{"compound": "unfunctionalized (10-10) face of ZnO in the wurtzite structure", "system": "F atom (bonded to Mo, and to Zn of the surface; one of 3 alike) of intact adsorbed MoF6, θ = 0.75 nm⁻²", "method": "r²SCAN on r²SCAN+rVV10 geometries", "remark": "at best metastable, as a reacted form is lower; a bond of the surface opens", "ground-state Bader charge of F [e]": -0.69, "atoms-in-molecules (AIM) charge on F with the core vacancy present and its charge counted [e]": -0.02, "number of electrons gained by the adsorbate on core-hole formation from Bader analysis, which overestimates the charge transfer": 0.27, "range of initial-state F 1s core-level shifts among like atoms (max − min) [eV]": 0.14}